Task: estimate the DFT (r2SCAN) result for the Fe2Co3Al (0 1 0) surface (space group Cmmm).
Answer: meta-GGA (r2SCAN) adsorption energy for *C 1.919 eV, r2SCAN-calculated adsorption energy E_ads for CH3 0.26 eV and difference in adsorption energy (C minus CH3) at the r2SCAN level 1.66 eV

Q: What does DFT (r2SCAN) give for the (10-10) surface of LuCo2 (space group P63/mmc)?
A: The meta-GGA (r2SCAN) adsorption energy for *C is 1.354 eV, the r2SCAN-calculated adsorption energy E_ads for CH3 is -0.04 eV and the difference in adsorption energy (C minus CH3) at the r2SCAN level is 1.39 eV.

Task: estimate the DFT (r2SCAN) result for the LaCoNi4 (0 1 0) surface (space group Cmmm) (slab: large).
Answer: meta-GGA (r2SCAN) adsorption energy for *C 1.29 eV

Q: What does DFT (r2SCAN) give for the UCoAs2 (1 0 1) surface (space group P4/nmm) (slab: large)?
A: The meta-GGA (r2SCAN) adsorption energy for *C is 2.99 eV.

Task: estimate the DFT (r2SCAN) result for the L21 Co2ZrSn (1 1 0) surface.
Answer: meta-GGA (r2SCAN) adsorption energy for *C 0.987 eV, r2SCAN-calculated adsorption energy E_ads for CH3 -0.01 eV and difference in adsorption energy (C minus CH3) at the r2SCAN level 1.00 eV

Q: What does DFT (r2SCAN) give for LaNi2Si (space group Cmcm) (slab: large) (remark: +2.03 eV on another face)?
A: The meta-GGA (r2SCAN) adsorption energy for *C is 1.66 eV.